First-principles data

At the r2SCAN+rVV10 level, a surface F atom (bonded to Si, and to Al of the adsorbate; level with the adsorbate-free surface's top heavy atom) beside intact adsorbed AlEt3 on β-Si3N4(0001) carrying 6.0 F nm⁻² and 6.0 NH nm⁻² (coverage 0.67 × 10¹⁴ cm⁻²) (remark: at best metastable, as a reacted form is lower) shows a d_F-Si of 1.63 Å and a substrate–adsorbate bond distance d(F–Al) of 2.12 Å.